Calculated properties

Q: What does r2SCAN+rVV10 give for Tl3Se4H4 (#2)?
A: The Fermi-level DOS projected onto Tl 6s orbitals (per eV per Tl atom) is 0.15, the Fermi-level DOS projected onto Tl 6p orbitals (per eV per Tl atom) is 0.070, the Fermi-level DOS projected onto H 1s orbitals (per eV per H atom) is 0.001 and the Fermi-level DOS projected onto Se 4p orbitals (per eV per Se atom) is 0.23.

Task: estimate the DFT (r2SCAN) result for YScPdAu (Amm2).
Answer: Fermi-level DOS projected onto Y 4d orbitals (per eV per Y atom) 0.77, Fermi-level DOS projected onto Sc 3d orbitals (per eV per Sc atom) 0.76, Fermi-level DOS projected onto Pd 4d orbitals (per eV per Pd atom) 0.089 and Fermi-level DOS projected onto Au 5d orbitals (per eV per Au atom) 0.052

Task: estimate the DFT (r2SCAN) result for SnLiK (#139).
Answer: Fermi-level DOS projected onto Sn 5s orbitals (per eV per Sn atom) 0.015 and Fermi-level DOS projected onto Sn 5p orbitals (per eV per Sn atom) 0.57

Q: What does DFT (r2SCAN) give for Sc4FeTe (C2/c)?
A: The Fermi-level DOS projected onto Sc 3d orbitals (per eV per Sc atom) is 0.47, the Fermi-level DOS projected onto Fe 3d orbitals (per eV per Fe atom) is 0.41, the Fermi-level DOS projected onto Te 5s orbitals (per eV per Te atom) is 0.008 and the Fermi-level DOS projected onto Te 5p orbitals (per eV per Te atom) is 0.041.

Q: What does DFT (r2SCAN) give for SnGa4Pd3La2 (#115)?
A: The Fermi-level DOS projected onto Sn 5p orbitals (per eV per Sn atom) is 0.22.

Q: What does DFT (r2SCAN) give for ZnPt2Ba3 (#62)?
A: The Fermi-level DOS projected onto Ba 5d orbitals (per eV per Ba atom) is 0.54, the Fermi-level DOS projected onto Pt 5d orbitals (per eV per Pt atom) is 0.10 and the Fermi-level DOS projected onto Zn 3d orbitals (per eV per Zn atom) is 0.005.

Q: What does r2SCAN+rVV10 give for CrAsTe4 (P2/m)?
A: The Fermi-level DOS projected onto Cr 3d orbitals (per eV per Cr atom) is 0.20, the Fermi-level DOS projected onto As 4s orbitals (per eV per As atom) is 0.060, the Fermi-level DOS projected onto As 4p orbitals (per eV per As atom) is 0.092, the Fermi-level DOS projected onto Te 5s orbitals (per eV per Te atom) is 0.009 and the Fermi-level DOS projected onto Te 5p orbitals (per eV per Te atom) is 0.42.

Q: What does DFT (r2SCAN) give for Au2Eu (#74)?
A: The Fermi-level DOS projected onto Eu 5d orbitals (per eV per Eu atom) is 0.38, the Fermi-level DOS projected onto Eu 4f orbitals (per eV per Eu atom) is 0.36 and the Fermi-level DOS projected onto Au 5d orbitals (per eV per Au atom) is 0.043.